First-principles data

[optB88-vdW] Cr2Ga2Se5S (Cm) (remark: doubtful: it includes the strain energy of another functional's geometry): formation energy referenced to the Cmc21 phases of CrGaSe3 and CrGaS3 = 5.581 meV/atom